Computed values

With r2SCAN+rVV10, we obtain for a short-circuited RhAl(110)/wurtzite AlN(0001)/RhAl(110) capacitor (8 cation planes thick, CsCl-type RhAl strained to fit the film, abrupt single-domain model, polarized from bottom to top, with one N moved from the film's outermost layer into the electrode at the top interface, one per 83 Å², neutral cell, planes counted from the interface that the polarization points away from) (remark: not checked against measurements; the electrode is strained by up to 6.4%) an out-of-plane polar off-centering of cations relative to anions in cation plane 7 of 0.59 angstrom and an out-of-plane polar off-centering of cations relative to anions in cation plane 8 of 0.64 angstrom.